According to ωB97M-V//ωB97X-D3(BJ), the gas-phase dissociation SiCl3(OMe)⁺ → SiCl3 + OCH3⁺ (rearranged) (remark: not checked against measurements) has an energy of dissociation at 0 K of 1.60 eV.

At the rev-vdW-DF2 level, an ordered monolayer of the carboxylic acid C5H10O2 (R-COOH → RCOO* + ½ H2, R = butyl) on clean Mo(110) (4.77 molecules per nm², 1 per cell) (remark: this kind of calculation missed its lab check; a carboxylate has bent over, and binds through its carbon too) shows a monolayer thickness (top atom of the uncoated surface to top atom of the molecules, excluding H) of 6.0 Å.